Calculated properties

rhombohedral BaTiO3 (R3m), Zn on Ti's site; r2SCAN; d_NN(Zn–O) at q = 0 2.00 Å; distance of the Zn atom from the lattice site, charge 0 0.26 Å